Calculated properties

formula; space group; case; theory; remark; E − E(Pm order, 38% unlike pairs) [meV per atom]
ordered Ga0.75Al0.25N; Pm, monoclinic; Pm order with 33% unlike pairs; GGA-PBEsol; -; 0.191
ordered Ga0.25Al0.75N; Cm, monoclinic; P3m1 order; DFT-LDA; doubtful: it includes the strain energy of another functional's geometry; 2.793